Task: estimate the HSE result for the (100) surface of LiMgAsO4 in Pnma (ending in Mg over 2 O, from the bulk band edges).
Answer: ionization potential 7.23 eV

Task: estimate the r2SCAN+U result for the Nb₂CoSr₃O₉(201) surface in No. 12 (top layer Sr₃O₃, then CoNb₂O₆, from the bulk band edges).
Answer: ionization potential 3.66 eV

Task: estimate the HSE result for the CsUO₅SeCl(001) surface in No. 14 (top layer O, then Cs, from the bulk band edges).
Answer: ionization potential 7.36 eV

Q: What does r2SCAN+rVV10 give for the In₂AgAsS₂(116) surface in No. 119 (top layer In2AgAsS2, then In2AgAsS2, from the bulk band edges)?
A: The ionization potential is 5.41 eV.

Q: What does HSE give for the SnScCuSeS₂(100) surface in No. 63 (top layer SnScCuSeS2, then SnScCuSeS2, from the bulk band edges)?
A: The ionization potential is 5.26 eV.

Q: What does r²SCAN give for the Mo₂ScTlO₈(0001) surface in No. 164 (top layer half a plane of Tl, then O, from the bulk band edges)?
A: The ionization potential is 7.47 eV.

Q: What does r²SCAN give for the Ta₂O₅(010) surface in No. 12 (top layer Ta₂O₅, then Ta₂O₅, from the bulk band edges)?
A: The ionization potential is 6.95 eV.

Q: What does r²SCAN give for the (11-1) surface of β-Cu2P2O7 in C2/m (ending in O over O, from the bulk band edges)?
A: The ionization potential is 8.15 eV.

Q: What does r²SCAN give for the Rb₂PbSe₂O₈(011̄2) surface in No. 166 (top layer O, then Rb, from the bulk band edges)?
A: The ionization potential is 6.47 eV.

Task: estimate the r²SCAN result for the RbYSeO₃Cl₂(001) surface in No. 2 (top layer Rb, then Cl, Cl, Se, O and O, from the bulk band edges).
Answer: ionization potential 6.62 eV

Task: estimate the HSE result for the V₂HfSrO₈(112̄) surface in No. 12 (top layer O, then O, from the bulk band edges).
Answer: ionization potential 8.70 eV

Task: estimate the HSE result for the Ti₃Zn₂O₈(311̄) surface in No. 12 (top layer O, then O and Ti, from the bulk band edges).
Answer: ionization potential 8.13 eV